First-principles data

DFT (PBE) gives BaPdS2 (Imma) (remark: doubtful: it includes the strain energy of another functional's geometry) a formation energy of -1.12 eV per atom. revPBE predicts that EuIr2Ge2 (I4/mmm) has a magnetic moment of 1.38 μB per atom.